Within r²SCAN with HSE06's shift, amorphous (La2O3)0.333(HfO2)0.533(PbO)0.133 (remark: a learned potential made the glass) is found to have a calculated Tauc bandgap E_g of 4.09 eV and a n(633 nm) of 2.108.

Within r²SCAN+rVV10, amorphous Si50Al36Ca14 oxynitride with 50% N (remark: a learned potential made the glass) is found to have a density ρ of 2.946 g/cm^3, a Young's modulus of 159 GPa, a mean cationic coordination number ⟨CN⟩ of 4.43, an average bond length of 1.909 Å and an E_form of -2.15 eV atom⁻¹.

amorphous Ge5As45Sb20Te30 (at.%) was studied in r²SCAN (remark: a learned potential made the glass), where its DC dielectric constant equals 27.5.

Within r²SCAN+rVV10, amorphous Ga2O3-In2O3-SnO2 (molar ratio 82.1:6.6:11.3) (remark: a learned potential made the glass) is found to have a density ρ of 5.481 g/cm^3, a Young's modulus of 117 GPa, a mean cationic coordination number ⟨CN⟩ of 4.77, an average bond length of 1.927 Å and an E_form of -1.97 eV atom⁻¹.

amorphous La2O3 was studied in r²SCAN with HSE06's shift (remark: a learned potential made the glass), where its calculated Tauc bandgap E_g equals 4.77 eV and its n(633 nm) equals 2.081.

Within r²SCAN with HSE06's shift, amorphous Ge44Te32Se24 (at.%) (remark: a learned potential made the glass; this method failed a lab check: Tauc gap, between like materials) is found to have a calculated Tauc bandgap E_g of 0.607 eV.

amorphous ZrO2–TiO2 (75 mol% ZrO2, 25 mol% TiO2) was studied in r²SCAN+rVV10 (remark: a learned potential made the glass), where its density ρ equals 5.141 g/cm^3, its Young's modulus equals 141 GPa, its mean cationic coordination number ⟨CN⟩ equals 6.36, its average bond length equals 2.093 Å and its E_form equals -3.58 eV atom⁻¹.

amorphous Si0.69Al0.24Ca0.07O0.72N0.72 was studied in r²SCAN (remark: a learned potential made the glass), where its DC dielectric constant equals 7.93.

amorphous Si0.47Ta0.38Y0.15O1.06N0.7 was studied in r²SCAN (remark: a learned potential made the glass), where its E_form equals -2.221 eV atom⁻¹.

Within r²SCAN+rVV10, amorphous C64H36 at 2.759 g/cm³ (remark: a learned potential made the glass) is found to have a Young's modulus of 537 GPa, a mean coordination number of 3.81, an average bond length of 1.497 Å, an E_form of 0.340 eV atom⁻¹ and a pressure (p) of 39 GPa.

Within r²SCAN with HSE06's shift, amorphous Sn15Te78Se7 (at.%) (remark: a learned potential made the glass) is found to have a n(1550 nm) of 5.055.

Within r²SCAN, amorphous (ZnO)0.64(GeO2)0.3(SnO2)0.06 (remark: a learned potential made the glass) is found to have a DC dielectric constant of 12.9.